| Crystal | Space group | System | Functional | Remark | Maximum zone-center phonon frequency (no LO-TO splitting) [cm-1] |
|---|---|---|---|---|---|
| YCo$_4$Ga | F$\bar{4}$3m | - | PBEsol | without LO-TO splitting | 323 |
| K$_3$AgC$_4$N$_4$ | R3c | - | PBEsol | without LO-TO splitting | 2106 |
| ScZrCdZn | P4mm | - | MACE-MPA-0 (machine-learned potential) | without LO-TO splitting | 180 |
| Zr3SSe5 | P3m1 | +2% biaxial strain in the (0001) plane | rVV10 | without LO-TO splitting | 282 |
| RbLaIn2I6 | R3 | - | PET-MAD-S 1.6 (machine-learned potential) | without LO-TO splitting | 118 |
| In$_2$Te | P$\bar{3}$m1 | - | PBEsol | without LO-TO splitting | 114 |
| RbNaMg2Sb2 | P4mm | - | PET-OMat-S (machine-learned potential) | without LO-TO splitting | 261 |
| Li$_2$PbSe$_3$ | Imm2 | - | SevenNet-0 (machine-learned potential) | doubtful: it relaxed to a cell whose proportions differ from the given one's by over 8%; without LO-TO splitting | 326 |
| Zr4CN3 | Pm | - | MACE-MPA-0 (machine-learned potential) | without LO-TO splitting | 594 |
| ScGaAlN$_3$ | P3m1 | uniaxial [1$\bar{1}$00] strain of +1% | r2SCAN | without LO-TO splitting | 721 |
| KNa$_4$CuO$_2$Se | P4/mmm | +3% strain along [001], no Poisson relaxation | r2SCAN | without LO-TO splitting | 627 |
| Ag2ZrSeTe2 | Cmc21 | - | PBEsol | without LO-TO splitting | 262 |
| Zn3MoN4 | Pmn21 | -2% biaxial strain in the (001) plane | r2SCAN | without LO-TO splitting | 862 |
| ScZrP$_2$ | R$\bar{3}$m | - | r2SCAN | without LO-TO splitting | 357 |
| MgZn$_2$Se$_3$ | I$\bar{4}$m2 | - | optPBE-vdW | without LO-TO splitting | 311 |
| NiLiZn$_5$ | P4/mmm | - | PBEsol | without LO-TO splitting | 376 |